Calculated properties

In5GaNAs5 (No. 8) (at 4 gigapascals) was studied in LAK, where its electronic DOS in a window of about ±0.4 eV centered on the Fermi energy equals 0.071 states/eV per atom.
Within DFT-PBEsol, Fe5CoAl2 (No. 55) is found to have an electronic DOS in a window of about ±0.4 eV centered on the Fermi energy of 0.807 states/eV per atom, an electron spin polarization in an energy window around EF of -37.25 % and a largest local magnetic moment (spin contribution) of 2.455 μ_B.
Within DFT-PBEsol, In3Al3PSb5 (No. 25) (in the In3Ga3PSb5 lattice) is found to have an electronic DOS in a window of about ±0.4 eV centered on the Fermi energy of 0.404 states/eV per atom.
Within optPBE-vdW, Co8InGeAl6 (Fmmm) is found to have an electronic DOS in a window of about ±0.4 eV centered on the Fermi energy of 0.565 states/eV per atom, an electron spin polarization in an energy window around EF of 16.09 % and a largest local magnetic moment (spin contribution) of 0.324 μ_B.
LuB12 (No. 225) was studied in r2SCAN-L, where its electronic DOS in a window of about ±0.4 eV centered on the Fermi energy equals 0.075 states/eV per atom.
La2IrO5 (No. 87) (at 10 gigapascals) was studied in DFT-PBEsol, where its electronic DOS in a window of about ±0.4 eV centered on the Fermi energy equals 0.520 states/eV per atom.
La3Rh4Ge4 (No. 71) was studied in SCAN+rVV10, where its electronic DOS in a window of about ±0.4 eV centered on the Fermi energy equals 0.518 states/eV per atom.
Cs2LiOsC6N6 (No. 225) was studied in MS1, where its electronic DOS in a window of about ±0.4 eV centered on the Fermi energy equals 0.319 states/eV per atom, its electron spin polarization in an energy window around EF equals -50.84 % and its largest local magnetic moment (spin contribution) equals 0.625 μ_B.
Within rev-vdW-DF2, Nb2Te9 (C2/c) (on the lattice of V2Te9) is found to have an electronic DOS in a window of about ±0.4 eV centered on the Fermi energy of 0.390 states/eV per atom.
Mo4Cr3WMn4Ga4 (P-43m) (on the lattice of Mo4Cr3WMn4Al4) was studied in TM (remark: doubtful), where its electronic DOS in a window of about ±0.4 eV centered on the Fermi energy equals 0.661 states/eV per atom, its electron spin polarization in an energy window around EF equals -64.24 % and its largest local magnetic moment (spin contribution) equals 1.482 μ_B.
VMoGe3As (No. 8) was studied in DFT (LDA), where its electronic DOS in a window of about ±0.4 eV centered on the Fermi energy equals 0.408 states/eV per atom.
Within vdW-DF2, ordered ScIn2Te1.5S2.5 (No. 6) is found to have an electronic DOS in a window of about ±0.4 eV centered on the Fermi energy of 0.326 states/eV per atom.